Crystal; Symmetry; Method; Result
Zr4SeS3; I4mm; r2SCAN; average DOS within approximately ±0.4 eV of the Fermi level 0.585 states/eV per atom
NbMn8Ru3; P3m1; SCAN+rVV10; average DOS within approximately ±0.4 eV of the Fermi level 1.035 states/eV per atom
Sn2SiGeTe6; No. 157; r2SCAN; average DOS within approximately ±0.4 eV of the Fermi level 0.329 states/eV per atom
RuBC; Amm2; HSE06; "average DOS within approximately ±0.4 eV of the Fermi level 0.482 states/eV per atom; G_H 170.1 GPa; Hill-averaged Young's modulus 432.8 GPa; Poisson's ratio (Voigt–Reuss–Hill average) 0.272; longitudinal sound velocity v_l (polycrystalline) 8.382 km/s; polycrystalline transverse sound velocity 4.689 km/s"